1. low-density amorphous InGaZnO₄ (4.75 g/cm³), O vacancy holding one H (charge 0; as H on metal; the missing O was bonded to 2 In and 1 Ga; nearest metals Ga at 1.7 Å, In at 2.7 Å, Zn at 3.3 Å, Ga at 3.3 Å and In at 3.4 Å): HSE06 (remark: not checked against measurements; a learned potential made the glass) energy with respect to the mean of the two adjacent charge states (positive means this state is never stable) -0.17 eV
2. a-In–Ga–Zn–O with cation ratio In:Ga:Zn = 1:4:1, O vacancy (charge +1; the missing O was bonded to 3 In and 1 Ga; nearest metals Ga at 1.9 Å, In at 2.3 Å, In at 2.6 Å, In at 2.6 Å and Ga at 3.2 Å): HSE06 (remark: not checked against measurements; a learned potential made the glass) energy with respect to the mean of the two adjacent charge states (positive means this state is never stable) 1.00 eV
3. a-In–Ga–Zn–O with cation ratio In:Ga:Zn = 3:1:1, O vacancy (charge +1; the missing O was bonded to 2 In and 1 Ga; nearest metals In at 1.7 Å, Ga at 2.0 Å, In at 2.3 Å, In at 3.0 Å and In at 3.4 Å): HSE06 (remark: not checked against measurements; a learned potential made the glass; it may ionize in a larger cell) energy with respect to the mean of the two adjacent charge states (positive means this state is never stable) 0.84 eV
4. a-In–Ga–Zn–O with cation ratio In:Ga:Zn = 2:1:3, O vacancy (charge +1; the missing O was bonded to 1 In, 1 Ga and 1 Zn; nearest metals Ga at 2.0 Å, Zn at 2.2 Å, In at 2.3 Å, In at 2.9 Å and Zn at 3.2 Å): HSE06 (remark: not checked against measurements; a learned potential made the glass) energy with respect to the mean of the two adjacent charge states (positive means this state is never stable) 1.27 eV
5. a-In–Ga–Zn–O with cation ratio In:Ga:Zn = 1:3:2, O vacancy holding two H (charge +1; as two H on metals; the missing O was bonded to 1 In, 1 Ga and 2 Zn; nearest metals Ga at 1.7 Å, Zn at 1.9 Å, Zn at 2.3 Å, In at 2.8 Å and Zn at 3.5 Å): HSE06 (remark: not checked against measurements; a learned potential made the glass) energy with respect to the mean of the two adjacent charge states (positive means this state is never stable) 2.13 eV
6. amorphous gallium zinc oxide with an atomic Ga:Zn ratio of 1:1, O vacancy (charge +1; the missing O was bonded to 1 Ga and 2 Zn; nearest metals Ga at 1.5 Å, Zn at 2.1 Å, Zn at 2.2 Å, Ga at 2.9 Å and Ga at 3.2 Å): HSE06 (remark: not checked against measurements; a learned potential made the glass) energy with respect to the mean of the two adjacent charge states (positive means this state is never stable) 0.67 eV
7. a-In–Ga–Zn–O with cation ratio In:Ga:Zn = 1:2:1, O vacancy holding one H (charge 0; as H on metal; the missing O was bonded to 1 In and 2 Ga; nearest metals Ga at 1.9 Å, In at 2.1 Å, Ga at 2.6 Å, Zn at 2.7 Å and In at 3.3 Å): HSE06 (remark: not checked against measurements; a learned potential made the glass) energy with respect to the mean of the two adjacent charge states (positive means this state is never stable) 0.53 eV
8. amorphous gallium zinc oxide with an atomic Ga:Zn ratio of 1:5, O vacancy (charge +1; the missing O was bonded to 1 Ga and 3 Zn; nearest metals Ga at 1.8 Å, Zn at 2.3 Å, Zn at 2.3 Å, Zn at 2.4 Å and Zn at 3.5 Å): HSE06 (remark: not checked against measurements; a learned potential made the glass) energy with respect to the mean of the two adjacent charge states (positive means this state is never stable) 0.77 eV
9. a-In–Ga–Zn–O with cation ratio In:Ga:Zn = 1:1:2, O vacancy holding one H (charge 0; as H on metal; the missing O was bonded to 1 In and 2 Zn; nearest metals In at 1.6 Å, Zn at 2.2 Å, Zn at 2.4 Å, Zn at 3.1 Å and Ga at 3.4 Å): HSE06 (remark: not checked against measurements; a learned potential made the glass; it may ionize in a larger cell) energy with respect to the mean of the two adjacent charge states (positive means this state is never stable) 0.75 eV
10. amorphous gallium zinc oxide with an atomic Ga:Zn ratio of 2:1, O vacancy (charge +1; the missing O was bonded to 2 Ga and 1 Zn; nearest metals Ga at 1.7 Å, Ga at 1.8 Å, Zn at 2.2 Å, Zn at 3.0 Å and Ga at 3.0 Å): HSE06 (remark: not checked against measurements; a learned potential made the glass) energy with respect to the mean of the two adjacent charge states (positive means this state is never stable) 1.01 eV
11. amorphous Ga2O3, O vacancy (charge +1; the missing O was bonded to 3 Ga; nearest metals Ga at 1.9 Å, Ga at 2.3 Å, Ga at 2.9 Å, Ga at 3.2 Å and Ga at 3.5 Å): HSE06 (remark: not checked against measurements; a learned potential made the glass) energy with respect to the mean of the two adjacent charge states (positive means this state is never stable) 0.35 eV
12. a-In–Ga–Zn–O with cation ratio In:Ga:Zn = 1:3:6, O vacancy (charge +1; the missing O was bonded to 2 Ga and 1 Zn; nearest metals Ga at 1.6 Å, Ga at 1.8 Å, Zn at 2.5 Å, Ga at 3.4 Å and Zn at 3.5 Å): HSE06 (remark: not checked against measurements; a learned potential made the glass) energy with respect to the mean of the two adjacent charge states (positive means this state is never stable) 1.00 eV
13. a-In–Ga–Zn–O with cation ratio In:Ga:Zn = 2:3:1, O vacancy (charge +1; the missing O was bonded to 3 In; nearest metals In at 1.7 Å, In at 2.2 Å, In at 2.3 Å, Ga at 3.1 Å and Zn at 3.4 Å): HSE06 (remark: not checked against measurements; a learned potential made the glass) energy with respect to the mean of the two adjacent charge states (positive means this state is never stable) 0.68 eV